First-principles data

Crystal & Space group & System & lab value & Method & Remark & Result \\
\hline
SrY2F8 & P4/mmm & - & - & DFT-HSE06 & - & calculated smallest valence-to-conduction band gap at the same k-point 8.913 eV \\
CH7Ga3O & P-1 & at 1.5 GPa & - & HSE06+D3(BJ) & - & calculated smallest valence-to-conduction band gap at the same k-point 3.695 eV \\
CSe2 & No. 64 & 3 GPa & - & HISS & - & calculated smallest valence-to-conduction band gap at the same k-point 2.296 eV; directional harmonic mean hole mass ⟨1/mh*⟩⁻¹ 0.440 m_0 \\
Cu2CoAlO4 & No. 164 & - & - & DFT-HSE06 & - & calculated smallest valence-to-conduction band gap at the same k-point 3.258 eV \\
CsLaZnF6 & No. 149 & - & - & DFT-HSE06 & - & calculated smallest valence-to-conduction band gap at the same k-point 7.472 eV \\
SrSnOSe2 & No. 19 & - & - & DFT-HSE06 & - & calculated smallest valence-to-conduction band gap at the same k-point 2.578 eV; directional harmonic mean hole mass ⟨1/mh*⟩⁻¹ 0.754 m_0 \\
C32H34N2O2S2 & P-1 & - & - & r²SCAN+rVV10 & - & calculated smallest valence-to-conduction band gap at the same k-point 1.041 eV \\
dimorphite (As4S3) & No. 62 & - & - & HSE06+D3 & doubtful: the cell may not be fully relaxed & calculated smallest valence-to-conduction band gap at the same k-point 2.966 eV \\
ordered Cd0.5Zn0.5Te & No. 160 & -3% (0001) biaxial strain & - & HSE06@PBE & - & calculated smallest valence-to-conduction band gap at the same k-point 1.560 eV \\
KRb5Ag2Br4 & No. 12 & - & - & DD-PBE0+SOC & - & calculated smallest valence-to-conduction band gap at the same k-point 3.305 eV \\
fluorite-type SnO2 & - & - & SnO2 (P42/mnm): band gap = 3.5 eV (n-type electrode) & DFT-PBEsol & doubtful: the gap is so narrow that the bands may be crossed or inverted & calculated smallest valence-to-conduction band gap at the same k-point 1.435 eV \\
Ag4CuAuNb2Te8 & No. 119 & 3 GPa & - & DFT-HSE06 & - & calculated smallest valence-to-conduction band gap at the same k-point 1.810 eV \\